DFT results

| compound | case | theory | remark | result |
|---|---|---|---|---|
| N$_{2}$H$_{4}$* + O* → NH$_{2}$NH* + OH* on Ru(0001) (9.8 O/nm² precoverage) | slab area 1.02 × 10⁻¹⁴ cm² per cell | rev-vdW-DF2 | the layer rearranges into a higher form than its reference, and a lower one may exist | N-H separation at the saddle point for the dissociating bond 1.39 angstrom; r(H···O) of the newly forming bond in the transition structure 1.14 angstrom; abs(ν$_{imag}$) at the TS, rigid slab 596 cm^-1; net adsorbate charge at the transition state from Bader analysis -0.53 e; ZPE correction to the forward barrier -0.14 eV |
| dissociation of adsorbed CH$_{3}$NH$_{2}$ into adsorbed CH$_{3}$NH and adsorbed H on the Ru/Si-terminated (110) surface of CsCl-type RuSi | - | rev-vdW-DF2 | - | N-H separation at the saddle point for the dissociating bond 1.54 angstrom; abs(ν$_{imag}$) at the TS, rigid slab 999 cm^-1; net adsorbate charge at the transition state from Bader analysis -0.45 e; ZPE correction to the forward barrier -0.25 eV |
| MoO(NH)Cl$_{2}$* dissociation to MoONCl$_{2}$* and H* on the Mo/N termination of β-Mo$_{2}$N(001) | - | rev-vdW-DF2 | - | N-H separation at the saddle point for the dissociating bond 1.44 angstrom; abs(ν$_{imag}$) at the TS, rigid slab 1371 cm^-1; net adsorbate charge at the transition state from Bader analysis -1.68 e; ZPE correction to the forward barrier -0.16 eV |
| the reaction CHNH* → HCN* + H* on Al/Ni-terminated NiAl(110) | - | rev-vdW-DF2 | - | N-H separation at the saddle point for the dissociating bond 1.54 angstrom; abs(ν$_{imag}$) at the TS, rigid slab 1132 cm^-1; net adsorbate charge at the transition state from Bader analysis -1.53 e; ZPE correction to the forward barrier -0.21 eV |
| *HN(CH$_{3}$)$_{2}$ → *N(CH$_{3}$)$_{2}$ + *H on the Al/Ir-terminated IrAl(110) facet | - | rev-vdW-DF2 | - | N-H separation at the saddle point for the dissociating bond 1.63 angstrom; abs(ν$_{imag}$) at the TS, rigid slab 546 cm^-1; net adsorbate charge at the transition state from Bader analysis -0.46 e; ZPE correction to the forward barrier -0.25 eV |
| the reaction iPr-amd* + NH3* → HiPr-amd* + NH2* on Cu(111) | HiPr-amd: N,N'-diisopropylacetamidine, iPr-amd: N,N'-diisopropylacetamidinate | rev-vdW-DF2 | - | N-H separation at the saddle point for the dissociating bond 1.51 angstrom; r(N···H) of the newly forming bond in the transition structure 1.15 angstrom; abs(ν$_{imag}$) at the TS, rigid slab 203 cm^-1; net adsorbate charge at the transition state from Bader analysis -0.41 e; ZPE correction to the forward barrier -0.09 eV |
| adsorbed-state conversion of Hf(NH$_{2}$)I$_{4}$ into Hf(HI)(NH)I$_{3}$ on (100)-oriented HfN with hafnium/nitrogen surface termination | - | rev-vdW-DF2 | the program warned about an electronic state | N-H separation at the saddle point for the dissociating bond 2.39 angstrom; r(I···H) of the newly forming bond in the transition structure 1.64 angstrom; abs(ν$_{imag}$) at the TS, rigid slab 263 cm^-1; net adsorbate charge at the transition state from Bader analysis -1.06 e; ZPE correction to the forward barrier -0.20 eV |
| CH$_{2}$NH$_{2}$* → CH$_{2}$NH* + H* on the Si-terminated tetragonal MoSi$_{2}$(112) surface | - | rev-vdW-DF2 | the surface itself rearranges | N-H separation at the saddle point for the dissociating bond 1.48 angstrom; abs(ν$_{imag}$) at the TS, rigid slab 1237 cm^-1; net adsorbate charge at the transition state from Bader analysis -1.19 e; ZPE correction to the forward barrier -0.21 eV |
| reaction NH* + O* → OH* + N* on Si-terminated NbSi$_{2}$(10$\bar{1}$2) | - | rev-vdW-DF2 | - | N-H separation at the saddle point for the dissociating bond 1.34 angstrom; r(H···O) of the newly forming bond in the transition structure 1.27 angstrom; abs(ν$_{imag}$) at the TS, rigid slab 1433 cm^-1; net adsorbate charge at the transition state from Bader analysis -2.80 e; ZPE correction to the forward barrier -0.13 eV |
| the reaction NH2* + O* → NH* + OH* on N-terminated ε-TaN(10-11) | - | rev-vdW-DF2 | the barrier may be too low, as DFT didn't follow the whole path; a much lower path may exist | N-H separation at the saddle point for the dissociating bond 1.33 angstrom; r(H···O) of the newly forming bond in the transition structure 1.17 angstrom; abs(ν$_{imag}$) at the TS, rigid slab 934 cm^-1; net adsorbate charge at the transition state from Bader analysis -1.66 e; ZPE correction to the forward barrier -0.13 eV |
| adsorbed-state conversion of Ti(NH)F$_{4}$ into Ti(HF)NF$_{3}$ on (100)-oriented TiN with nitrogen/titanium surface termination | - | rev-vdW-DF2 | - | N-H separation at the saddle point for the dissociating bond 2.94 angstrom; r(F···H) of the newly forming bond in the transition structure 0.94 angstrom; abs(ν$_{imag}$) at the TS, rigid slab 199 cm^-1; net adsorbate charge at the transition state from Bader analysis -1.36 e; ZPE correction to the forward barrier -0.01 eV |
| dissociation of adsorbed CH$_{2}$NH into adsorbed CH$_{2}$N and H on Ni(111) | - | rev-vdW-DF2 | - | N-H separation at the saddle point for the dissociating bond 1.47 angstrom; abs(ν$_{imag}$) at the TS, rigid slab 1032 cm^-1; net adsorbate charge at the transition state from Bader analysis -0.45 e; ZPE correction to the forward barrier -0.13 eV |
| *NH$_{2}$ + *O → *NH + *OH on the mixed Co/Si-terminated CoSi(100) surface | - | rev-vdW-DF2 | - | N-H separation at the saddle point for the dissociating bond 1.44 angstrom; r(H···O) of the newly forming bond in the transition structure 1.15 angstrom; abs(ν$_{imag}$) at the TS, rigid slab 1079 cm^-1; net adsorbate charge at the transition state from Bader analysis -1.92 e; ZPE correction to the forward barrier -0.16 eV |
| the reaction NH3* + F* → NH2* + HF* on Mo(321) precovered with 7.2 F per nm² | 1.11 nm² cell | rev-vdW-DF2 | - | N-H separation at the saddle point for the dissociating bond 1.44 angstrom; r(H···F) of the newly forming bond in the transition structure 1.07 angstrom; abs(ν$_{imag}$) at the TS, rigid slab 286 cm^-1; net adsorbate charge at the transition state from Bader analysis -0.61 e; ZPE correction to the forward barrier -0.12 eV |
| the reaction CNH* → CN* + H* on Al/Co-terminated CoAl(110) | - | rev-vdW-DF2 | - | N-H separation at the saddle point for the dissociating bond 1.44 angstrom; abs(ν$_{imag}$) at the TS, rigid slab 1058 cm^-1; net adsorbate charge at the transition state from Bader analysis -0.83 e; ZPE correction to the forward barrier -0.16 eV |
| the reaction HN(CH3)2* → N(CH3)2* + H* on Al-terminated Al3Ti(110) | - | rev-vdW-DF2 | - | N-H separation at the saddle point for the dissociating bond 1.57 angstrom; abs(ν$_{imag}$) at the TS, rigid slab 1140 cm^-1; net adsorbate charge at the transition state from Bader analysis -1.03 e; ZPE correction to the forward barrier -0.26 eV |
| the reaction NH3* + I* → NH2* + HI* on Al-terminated θ-CuAl2(001) | - | rev-vdW-DF2 | the barrier may be too low, as DFT didn't follow the whole path | N-H separation at the saddle point for the dissociating bond 3.70 angstrom; r(H···I) of the newly forming bond in the transition structure 1.64 angstrom; abs(ν$_{imag}$) at the TS, rigid slab 94 cm^-1; net adsorbate charge at the transition state from Bader analysis -0.82 e; ZPE correction to the forward barrier -0.23 eV |
| surface reaction NH$_{3}$(ads) + F(ads) → NH$_{2}$(ads) + HF(ads) on W(110) | - | rev-vdW-DF2 | - | N-H separation at the saddle point for the dissociating bond 1.53 angstrom; r(H···F) of the newly forming bond in the transition structure 1.04 angstrom; abs(ν$_{imag}$) at the TS, rigid slab 245 cm^-1; net adsorbate charge at the transition state from Bader analysis -0.63 e; ZPE correction to the forward barrier -0.10 eV |
| the reaction NH3* + I* → NH2* + HI* on Si-terminated NiSi2(111) | - | rev-vdW-DF2 | - | N-H separation at the saddle point for the dissociating bond 2.80 angstrom; r(H···I) of the newly forming bond in the transition structure 1.64 angstrom; abs(ν$_{imag}$) at the TS, rigid slab 229 cm^-1; net adsorbate charge at the transition state from Bader analysis -0.76 e; ZPE correction to the forward barrier -0.23 eV |
| decomposition of adsorbed CHNH$_{2}$ to adsorbed CHNH and adsorbed H on silicon-terminated TiSi(210) (indexed with b < c < a) | - | rev-vdW-DF2 | - | N-H separation at the saddle point for the dissociating bond 1.48 angstrom; abs(ν$_{imag}$) at the TS, rigid slab 1153 cm^-1; net adsorbate charge at the transition state from Bader analysis -1.34 e; ZPE correction to the forward barrier -0.21 eV |
| the reaction NH2* → NH* + H* on Si/Ti-terminated C54-TiSi2(131) (axes a < b < c) | - | rev-vdW-DF2 | - | N-H separation at the saddle point for the dissociating bond 1.41 angstrom; abs(ν$_{imag}$) at the TS, rigid slab 1310 cm^-1; net adsorbate charge at the transition state from Bader analysis -1.12 e; ZPE correction to the forward barrier -0.18 eV |
| *NH$_{2}$ → *NH + *H on the Al/Rh-terminated RhAl(110) facet | - | rev-vdW-DF2 | - | N-H separation at the saddle point for the dissociating bond 1.39 angstrom; abs(ν$_{imag}$) at the TS, rigid slab 1240 cm^-1; net adsorbate charge at the transition state from Bader analysis -1.05 e; ZPE correction to the forward barrier -0.22 eV |
| *CNH$_{2}$ → *CNH + *H on the Al/Sc-terminated Al$_{3}$Sc(111) facet | - | rev-vdW-DF2 | - | N-H separation at the saddle point for the dissociating bond 1.51 angstrom; abs(ν$_{imag}$) at the TS, rigid slab 1273 cm^-1; net adsorbate charge at the transition state from Bader analysis -1.88 e; ZPE correction to the forward barrier -0.24 eV |
| surface reaction NH$_{3}$(ads) + Cl(ads) → NH$_{2}$(ads) + HCl(ads) on Ir(111) | - | rev-vdW-DF2 | - | N-H separation at the saddle point for the dissociating bond 1.65 angstrom; r(H···Cl) of the newly forming bond in the transition structure 1.42 angstrom; abs(ν$_{imag}$) at the TS, rigid slab 524 cm^-1; net adsorbate charge at the transition state from Bader analysis -0.23 e; ZPE correction to the forward barrier -0.19 eV |